gaseous InF2(OH), name: difluoro(hydroxo)indium by ωB97X-D3(BJ) -> shortest In-F distance (center to ligand) 1.925 Å, longest In-F distance (center to ligand) 1.937 Å, In-O distance 1.952 Å, F-In-F angle 116 degrees, smallest F-In-O angle 121 degrees, largest F-In-O angle 123 degrees
gaseous InF3⁺, doublet, cation of: indium trifluoride by ωB97X-D3(BJ) -> shortest In-F distance (center to ligand) 1.855 Å, longest In-F distance (center to ligand) 1.995 Å, smallest F-In-F angle 60 degrees, largest F-In-F angle 151 degrees
gaseous InF3(NCMe)⁻, doublet, in loosely held pieces, anion of: (acetonitrile)trifluoroindium by ωB97X-D3(BJ) -> shortest In-F distance 2.025 Å, In-N distance 6.103 Å